Simulation summary

1. Zn atom at the [1-210]-axis symmetric tilt grain boundary on the (10-11) plane of hcp Ru, substituting on the most compressed Ru site, one solute atom per 0.66 nm²: r²SCAN (remark: this method missed its lab check) segregation energy from a substitutional site in bulk Ru (negative if bound) -0.54 eV